Task: estimate the RPBE at r²SCAN's lattice result for the P–Mg complex (PC–MgSi) in 4H-SiC (4H polytype, charge +1, nearly C3v symmetry, local vibrational mode: the 2nd highest of 3, mostly of atoms other than the defect's Mg, in a phonon gap) (remark: its lab check passed, but had no case like this; the ground state's spin is unsure).
Answer: harmonic wavenumber (96-site cell, one k-point) 712 cm-1

Task: estimate the HSE06 ΔSCF on r²SCAN geometries result for an O atom (neighbours Ga at 1.82 Å (which has 4 O), Ga at 1.89 Å (4 O), In at 2.18 Å (6 O); 3.84 Å from the defect) at an O vacancy holding one H (charge +1; as H on metal; the missing O was bonded to 1 In and 2 Ga; nearest metals Ga at 1.6 Å, In at 2.2 Å, Ga at 2.8 Å, In at 3.4 Å and Ga at 3.6 Å) in indium gallium oxide (amorphous, 1 In per 1 Ga) (remark: not checked against measurements; a learned potential made the glass; includes a lasting rearrangement of the glass; without the cell's charged background, about 0.2 eV higher per unit of positive charge).
Answer: core-level O 1s binding-energy shift (relative to its element's mean in the defect-free film) -0.16 eV

Task: estimate the ωB97X-D3(BJ) result for the transition state of the gas-phase protolysis Ru(C2H5)Cp(CO)2 + HBr → RuCpBr(CO)2 + C2H6 (singlet path, step 2 of 2).
Answer: H-C distance (bond that the reaction forms) 1.13 Å and H-C Mayer bond order (bond that the reaction forms) 0.80

Q: What does LDA give for a bilayer of GaSe-type GaInS2 (S-Ga-In-S from the bottom) on GaSe in AbbA AccA stacking (sites lettered from the bottom, anions in capitals, strained to a common lattice) (remark: not checked against measurements)?
A: The energy relative to AbbA BaaB stacking is 59.06 meV per unit cell, the interlayer spacing between the facing atomic planes is 3.767 Å and the electrostatic potential step (vacuum above minus below) is -345.7 mV.

Task: estimate the r²SCAN result for a Rh atom occupying a Ta lattice site (RhTa) in Ta4N5 (space group I4/m, #87).
Answer: Bader charge of Rh 0.61 e, magnetic moment of Rh 1.26 μB, relaxation volume 2.7 Å³, shortest Rh-N distance 2.14 Å and shortest Rh-Ta distance 2.71 Å

Task: estimate the r²SCAN ΔSCF on r²SCAN+rVV10 geometries result for an I atom (bonded to Hf, and to Ta of the surface; one of 4 alike) of intact adsorbed HfI4 on adsorbate-free cubic-phase TaN(100) with structural distortion (coverage 0.65 per nm²) (remark: not checked against measurements; the thin slab distorts; the surface is metastable, as it has a lower form; the slab is probably too thin, so it may be 0.4 eV off).
Answer: core-level I 3d5/2 binding-energy shift (relative to I bonded to Hf in gaseous HfI4, after adding the adsorbate-free surface's work function) -2.57 eV, initial-state part of the I 3d5/2 shift (relative to I bonded to Hf in gaseous HfI4, after adding the adsorbate-free surface's work function) -0.58 eV and final-state (screening) part of the I 3d5/2 shift (relative to I bonded to Hf in gaseous HfI4, after adding the adsorbate-free surface's work function) -1.99 eV

Q: What does HSE give for the H–vacancy complex (H_i–V_B) in cubic BN (charge 0, spin 1, about C3v symmetry, nucleus: B with 4 N at 1.51 to 1.58 Å, 1.51 Å from the atom with the most spin, mean of 3 alike) (remark: in a test radical the isotropic part was over 25% off the all-electron value)?
A: The isotropic ¹¹B hyperfine coupling a is -8.39 MHz and the axial ¹¹B hyperfine coupling b (A∥ = a + 2b) is 1.08 MHz.

Q: What does r²SCAN+rVV10 give for the band of the O-H stretch of weakly hydrogen-bonded OH bonded to three Mg (2 modes per cell) at the reacting site after the step O-H* + Hf(NMe2)4 → O-Hf(NMe2)3* + HNMe2 on hydroxylated MgO(111), with 13.1 bridging OH per nm² (0.9 nm² cell) (remark: such values missed their lab check in r2SCAN+rVV10; the product may have lower forms; rough for a hydrogen-bonded group)?
A: The anharmonic wavenumber (Morse estimate) is 3703 cm-1.

Q: What does ωB97M-V//ωB97X-D3(BJ) give for the gas-phase protolysis Sc(Me-amd)Cp2 + HCOOH → Sc(HCOO)Cp2 + HMe-amd (HMe-amd: N,N'-dimethylacetamidine, Me-amd: N,N'-dimethylacetamidinate) (remark: this method missed its lab check on transition metals' reaction enthalpies)?
A: The reaction enthalpy at 298 K is -48.8 kJ/mol, the Gibbs energy of reaction at 100 °C and 1 bar is -49.8 kJ/mol, the Gibbs energy of reaction at 200 °C and 1 bar is -51.3 kJ/mol, the Gibbs energy of reaction at 300 °C and 1 bar is -53.1 kJ/mol and the Gibbs energy of reaction at 400 °C and 1 bar is -55.0 kJ/mol.

Q: What does r²SCAN+rVV10 give for the reaction C=C + HCl → C(Cl)-CH of one molecule with one C=C bond in amorphous hydrogenated carbon (a-C:H) containing 36 at.% hydrogen (C96H54 model) (at one 1.36 Å bond picked as typical, with the attacked C bonded to 3 C, and the double bond's other C to 3 C at angles of 117° and 117° to the bond, in the product) (remark: the glass is a bond-switching model)?
A: The distance from the attacked C to the double bond's other C is 1.56 Å, the distance from the attacked C to the molecule's Cl is 1.81 Å, the distance from the molecule's Cl to the transferred H is 2.29 Å and the distance from the double bond's other C to the transferred H is 1.09 Å.

Task: estimate the rev-vdW-DF2//r²SCAN+rVV10 result for N-covered (3.8 per nm²) rearranged C54-TiSi2(001), starting from the bare surface (1.57 nm² cell) (remark: a rebuilt layer, which a real surface needn't reach).
Answer: work function 4.71 eV and change in work function from the unmodified surface 0.13 eV

Q: What does r²SCAN give for the Y–C complex (YHf–CO) in ZrHfO4 (space group Pc, #7) (polar orthorhombic phase, Hf and Zr in alternate (001) planes, charge +1, on the O site with 2 Zr at 2.04 to 2.16 Å and 1 Hf at 2.13 Å)?
A: The Bader charge of Hf (one atom 3.7 Å from the defect's centre) is 2.66 e, the Bader charge of O (one atom 3.9 Å from the defect's centre) is -1.33 e, the Bader charge of O (one atom 4.0 Å from the defect's centre) is -1.34 e and the Bader charge of Hf (one atom 4.6 Å from the defect's centre) is 2.66 e.

Q: What does r²SCAN+rVV10 give for the etch step (*N)(*O)2Si(NH2) + HF(g) + NH3(g) → (*O)2SiF(NH2) + *NH + NH3(g) (HF breaking the Si-N back bond, with NH3 as the proton's relay) on amorphous Si2N2O with 1.7 NH2, 3.4 OH and 3.4 NH per nm² (at the Si that starts bonded to O at 1.63, O at 1.64, N at 1.71 and N at 1.72 Å, whose 1.72 Å bond breaks, 1.18 nm² cell) (remark: one patch of a glass that a learned potential made; one site of one small amorphous model; the surface is metastable, as it has a lower form)?
A: The highest occupied level of the slab (before the step, relative to vacuum) is -5.58 eV and the lowest unoccupied level of the slab (before the step, relative to vacuum) is -1.15 eV.

Task: estimate the r²SCAN+rVV10 result for the reaction Si-Si + HCl → Si-Cl + H-Si of one molecule with one Si-Si bond in amorphous SiOₓ with x = 1.5 (modelled as Si44O66) (at one 2.31 Å bond picked as typical, with the attacked Si bonded to 1 O and 3 Si, and the leaving Si to 3 O and 1 Si at angles of 105°, 111° and 116° to the bond, with the molecule beside it, before it reacts) (remark: the glass is a bond-switching model).
Answer: distance from the attacked Si to the leaving Si 2.30 Å, distance from the attacked Si to the molecule's Cl 4.03 Å, distance from the molecule's Cl to the transferred H 1.31 Å and distance from the leaving Si to the transferred H 4.28 Å

Q: What does RPBE//rev-vdW-DF2 give for the reaction MoH2Cp2* + H* → MoH2(Cp)* + CpH* on Si-terminated Mo5Si3(110) (remark: the path may rise further; only an estimate, as no saddle converged)?
A: The activation barrier from the separately adsorbed reactants is 1.12 eV.

Q: What does B3LYP-D4/C-PCM give for the aqueous oxidation of the Si-Si bond of SiH-Si at a corner of a ten-atom cage cut from silicon and capped with H, as on a (111) face (a cluster model of silicon) by peracetic acid with HF (3 further explicit waters, etchant at 1 mol/L, its parts already together, multistep oxidation) (remark: this method missed its lab check)?
A: The Gibbs energy rise at 25 °C (between the two points that set ωB97M-V's barrier) is 122.5 kJ/mol.

Task: estimate the DD-RSH-CAM result for In on Si's site in ZrSiO4 (space group I41/amd) (remark: the carriers may be the host's own; a charge may not be stable; this method missed its lab check).
Answer: transition level above valence band (+3/+2) 1.07 eV, transition level below conduction band (+3/+2) 6.93 eV, transition level above valence band (-1/-3) 7.26 eV and transition level below conduction band (-1/-3) 0.74 eV

Q: What does r²SCAN on r²SCAN+rVV10 geometries give for an N atom (bonded to 2 C and Hf) of intact adsorbed Hf(NMe2)4 on bare AlN(10-10) surface (coverage 0.59 per nm²) (remark: partly dissociated, with a bond stretched by over 18%)?
A: The Bader charge of N (ground state) is -1.28 e, the Bader charge of N (with the core hole, counting its charge) is -1.20 e and the adsorbate's gain of Bader electrons with the core hole (which overstates the charge transfer) is 0.26.

Task: estimate the RPBE-D3//r²SCAN+rVV10 result for SiF4 on GaN(0001) with 75% of top Ga sites capped by NH2 and 25% by NH3 (coverage 0.95 per nm², intact) (remark: not checked against measurements; the slab has an unscreened polarization field).
Answer: adsorption energy (negative if bound) -0.25 eV

Task: estimate the binary-encounter-Bethe (BEB) theory on G0W0 levels//ωB97X-D3(BJ) result for gaseous BiH (name: bismuth monohydride) (remark: not checked against measurements).
Answer: electron energy at the peak of the ionization cross section 46 eV

Q: What does HSE give for interstitial H near the interface of Si3N4 on Si(111) (0.8 Å into the amorphous Si3N4 from interface 2, bonded to 1 N at charge +1, bonded to 1 Si at charge -1) (remark: one site in one model; the H stays a proton, with its electrons on the stack's own atoms; this method missed its lab check)?
A: The isotropic Si-29 hyperfine coupling of the atom with the most spin (charge state 0) is -172.9 MHz.

Q: What does RPBE//rev-vdW-DF2 give for COOH adsorbed on Mo(110) precovered with 1.8 CH2CHCHCH2 per nm² (1.12 nm² cell) (remark: the same calculation in rev-vdW-DF2 missed its lab check on clean surfaces; the layer has a lower arrangement that the search missed)?
A: The formation energy (against H2O(g), CH4(g) and H2(g)) is 1.55 eV and the change in adsorption energy from the clean surface (positive if weaker) is 0.01 eV.

Q: What does LAK + Landauer transport give for chlorine substituting for Al at the Σ3 (112)[1-10] symmetric tilt grain boundary in L1₂ Al3Sc (1.22 solute atoms per nm²) (remark: the same calculation in r2SCAN missed its lab check on pure metals' clean boundaries; may not be converged)?
A: The specific resistance added to the clean boundary's is 0.22 fΩ m², the specific resistance is 1.99 fΩ m², the mean electron reflection probability is 52.8 % and the Landauer conductance per area is 0.2650 ×10¹⁵ S/m².

Q: What does transition-state theory with Eckart tunneling on ωB97M-V//ωB97X-D3(BJ) give for MoF5 + (CH3)2NNH2 → Mo(CH3N(CH3)NH)F4 + HF (protonolysis, gas phase) (remark: this method missed its lab check on rates; overstated, as the saddle lies below the reactants)?
A: The log10 of the reaction probability per collision (100 °C, high-pressure limit) is 0.0, the log10 of the reaction probability per collision (200 °C, high-pressure limit) is -0.3, the log10 of the reaction probability per collision (300 °C, high-pressure limit) is -1.2 and the log10 of the reaction probability per collision (400 °C, high-pressure limit) is -2.0.

Task: estimate the r²SCAN with HSE06 band edges result for a Fe atom occupying an Y lattice site (FeY) in rhombohedral YOF (space group R-3m, #166) (in the growth that favours it most, with chemical potentials relative to the elements of -2.62 eV for Fe and -8.27 eV for Y) (remark: an unsure finite-size correction; not checked against measurements).
Answer: formation energy with Fermi level at valence band top (charge -3) 17.07 eV

Q: What does LAK with a full core hole on r²SCAN geometries give for an O atom (neighbours In at 2.11 Å (which has 5 O), Ga at 2.14 Å (5 O), In at 2.18 Å (6 O), In at 2.19 Å (5 O)) in indium gallium oxide (amorphous, 1 In per 2 Ga) (defect-free, quenched sample 5, 1 eV broadening, energy scale calibrated to ZnO's measured peak) (remark: such values missed their lab check; a learned potential made the glass)?
A: The onset of the O K-edge absorption (where the cross-section reaches 0.25 Mb) is 531.82 eV, the centroid of the O K-edge absorption (over 528 to 548 eV) is 538.28 eV, the peak energy of the O K-edge absorption (1st of 4 peaks) is 533.1 eV, the peak energy of the O K-edge absorption (2nd of 4 peaks) is 537.0 eV, the peak energy of the O K-edge absorption (3rd of 4 peaks) is 539.2 eV and the peak energy of the O K-edge absorption (4th of 4 peaks) is 545.7 eV.

Task: estimate the HISS result for C on Ga's site with added H near the interface of SiO2 on the polar faces of GaN (3.7 Å into the GaN from interface 1, the Ga face, (0001), of GaN against SiO2) (remark: one site in one model; a metastable level in HSE06; the passivant doesn't stay bonded at the defect; the same calculation in HSE06 missed its lab check).
Answer: transition level above valence band of GaN (+2/+1) 2.45 eV and transition level above valence band of GaN (+1/0) 2.01 eV

Task: estimate the r²SCAN result for an Ir atom occupying a Ge lattice site (IrGe) in rutile GeO2 (space group P4_2/mnm, #136) (in its lowest form at each charge) (remark: the supercell may bias an open shell's anisotropy; not checked against measurements).
Answer: slope of the formation energy with tensile biaxial strain in the (001) plane (charge 0) -31 meV/% and slope of the formation energy with tensile strain under uniaxial stress along [100] (charge 0) -8 meV/%

Task: estimate the PBEsol on r²SCAN+rVV10 geometries result for a metal-ferroelectric-metal stack of (001)-oriented P4mm PbZr0.5Ti0.5O3 and Pt(001) electrodes at zero bias (16 cation planes thick, ending in (Zr,Ti)O2 below and PbO above, ordered alloy, fcc Pt strained to fit the film, abrupt single-domain model, at the top electrode) (remark: the same calculation in r2SCAN+rVV10 missed its lab check; includes any change in the interface's bonding).
Answer: change in the electron barrier on polarization switching (pointing away from the electrode minus toward it) 0.72 eV

Task: estimate the ωB97M-V//ωB97X-D3(BJ) result for gaseous MnCp(CO)(N2) (name: carbonyl(cyclopentadienyl)(dinitrogen)manganese) (remark: not checked against measurements; spin-contaminated).
Answer: anion vertical detachment energy 0.93 eV

Q: What does CCSD(T)//ωB97X-D3(BJ) give for the gas-phase dissociative ionization e⁻ + LaCl2(OtBu) → LaCl(OtBu) + Cl⁺ + 2 e⁻ (remark: not checked against measurements)?
A: The thermochemical threshold energy at 0 K is 18.16 eV.

Task: estimate the DD-r²SCAN result for Sc on Hf's site next to interstitial H in monoclinic HfO2 (space group P21/c) (in its lowest form at each charge) (remark: the supercell may bias an open shell's anisotropy; not checked against measurements).
Answer: slope of the formation energy with tensile biaxial strain in the (001) plane (charge +1, Fermi level at the valence band top) -67 meV/% and slope of the formation energy with tensile strain under uniaxial stress along [100] (charge +1, Fermi level at the valence band top) -7 meV/%